HSE06 run on Zn₄CdSe₄Te (space group I4̄m2), (100) surface plane, d_slab = 8.2 Å finished: VBM depth below vacuum = 5.98 eV
PBEsol run on MgPd4Zn3 (space group P4/mmm), neutral Mg vacancy, 32-atom cell finished: DOS within ~0.4 eV of EF = 0.227 states/eV per atom
HISS run on TaW2MoSe8 (space group Cm) finished: DOS within ~0.4 eV of EF = 0.171 states/eV per atom
r2SCAN+D3(BJ) run on Pd₄CaP₂ (space group P4₂/mnm) finished: V/N = 15.8 Å^3/atom
r2SCAN run on NiAu2, (001) film, about 13 Å thick, with Ag for the outermost Au finished: DOS within ~0.2 eV of EF = 0.585 states/eV per atom, spin polarization around the Fermi energy = -44.84 %, largest atomic spin magnetic moment = 0.648 Bohr magnetons
r2SCAN+D3(BJ) run on NbSeBr₃ (space group P2/c), Nbᵢ×, pure-element reservoirs, 40-atom supercell finished: ΔEf = 0.41 eV
MACE-MPA-0 (machine-learned potential) run on Hf2Te3SCl4 (space group Cm) (remark: doubtful: it includes the strain energy of another functional's geometry) finished: ΔH_mix relative to HfS₂Cl₂ (C2/m) and HfTe₂Cl₂ (C2/m) = 10.71 meV/atom
r2SCAN run on ZnAuYLa (space group P4mm), Au_Y×, periodic cell with 32 atoms finished: DOS within ~0.4 eV of EF = 0.779 states/eV per atom
HSE06 run on AlCo₂RuC (space group P4/mmm) finished: DOS within ~0.4 eV of EF = 0.231 states/eV per atom, spin polarization around the Fermi energy = 27.15 %, largest atomic spin magnetic moment = 1.457 Bohr magnetons
TM run on SnPb₃Se₂Te₂ (space group Cm) (remark: doubtful: it includes the strain energy of another functional's geometry) finished: ΔEf = -0.43 eV/atom
rVV10 run on Al₂CO (space group I4̄2d), (110) surface plane, d_slab = 9.4 Å finished: theoretical band-gap energy = 1.15 eV
MS1 run on TaTlF₆ (space group R3̄m) (remark: doubtful: it includes the strain energy of another functional's geometry) finished: ΔEf = -2.87 eV/atom